DFT results

a-SiO₂ with a surface OH coverage of 4.1 per nm², reaction [C4H10O2Si]H* + Ru(EtCp)2 → [C4H10O2Si]Ru(EtCp)* + EtCpH (Ru(EtCp)2 = bis(ethylcyclopentadienyl)ruthenium) at a full inhibitor layer of butyltrihydroxysilane (bound by Si(nBu)(OH)3 + H* → SiC4H11O2* + H2O; 2.8 per nm²), less one molecule per cell,, at a gas pressure of 10 Pa, in a 1.45 nm² simulation cell / transition-state theory on r²SCAN+rVV10 (remark: not checked against measurements; one patch of a glass that a learned potential made; the separated products may be too high; the slab has a lower form; with estimated vibrations) / log10(A_des / s⁻¹) for the gaseous product at 250 °C: 20.5 / log10 of the desorption rate constant of the gaseous product in s⁻¹ at 250 °C: 5.3